First-principles data

## LaN2 in C2/c
r²SCAN results
optical absorption per unit volume of a small spherical particle in water between 400 and 700 nm: 26 μm²/μm³
optical absorption per unit volume of a small spherical particle in water between 700 and 1350 nm: 11 μm²/μm³

## Pt5Zn in C2/m
r²SCAN results
optical absorption per unit volume of a small spherical particle in water between 400 and 700 nm: 14 μm²/μm³
optical absorption per unit volume of a small spherical particle in water between 700 and 1350 nm: 2.6 μm²/μm³

## SrAg2BS4 in I-42m
r²SCAN results
optical absorption per unit volume of a small spherical particle in water between 400 and 700 nm: 4.3 μm²/μm³
optical absorption per unit volume of a small spherical particle in water between 700 and 1350 nm: 16 μm²/μm³

## MgPt7Sn2P2 in I4/mmm
r²SCAN results
optical absorption per unit volume of a small spherical particle in water between 400 and 700 nm: 14 μm²/μm³
optical absorption per unit volume of a small spherical particle in water between 700 and 1350 nm: 5.2 μm²/μm³

## SrHf4Se8 in R-3m
r²SCAN+rVV10 results
optical absorption per unit volume of a small spherical particle in water between 400 and 700 nm: 12 μm²/μm³
optical absorption per unit volume of a small spherical particle in water between 700 and 1350 nm: 12 μm²/μm³

## Ca2Rh5B2Sb in P4/mbm
r²SCAN results
optical absorption per unit volume of a small spherical particle in water between 400 and 700 nm: 15 μm²/μm³
optical absorption per unit volume of a small spherical particle in water between 700 and 1350 nm: 6.7 μm²/μm³

## GdPt3 in Pm-3m
r²SCAN results
optical absorption per unit volume of a small spherical particle in water between 400 and 700 nm: 8.3 μm²/μm³
optical absorption per unit volume of a small spherical particle in water between 700 and 1350 nm: 5.8 μm²/μm³

## LaMgZn2Si2 in P-3m1
r²SCAN results
optical absorption per unit volume of a small spherical particle in water between 400 and 700 nm: 11 μm²/μm³
optical absorption per unit volume of a small spherical particle in water between 700 and 1350 nm: 5.6 μm²/μm³

## Y3Mg3PdCuAl in P-6
r²SCAN results
optical absorption per unit volume of a small spherical particle in water between 400 and 700 nm: 23 μm²/μm³
optical absorption per unit volume of a small spherical particle in water between 700 and 1350 nm: 5.5 μm²/μm³

## Y5ZrAs6 in C2/m
r²SCAN results
optical absorption per unit volume of a small spherical particle in water between 400 and 700 nm: 12 μm²/μm³
optical absorption per unit volume of a small spherical particle in water between 700 and 1350 nm: 4.7 μm²/μm³

## Pt2RhTe6 in P-31m
r²SCAN+rVV10 results
optical absorption per unit volume of a small spherical particle in water between 400 and 700 nm: 13 μm²/μm³
optical absorption per unit volume of a small spherical particle in water between 700 and 1350 nm: 3.9 μm²/μm³

## ZrNbSi in Pnma
r²SCAN results
optical absorption per unit volume of a small spherical particle in water between 400 and 700 nm: 13 μm²/μm³
optical absorption per unit volume of a small spherical particle in water between 700 and 1350 nm: 4.6 μm²/μm³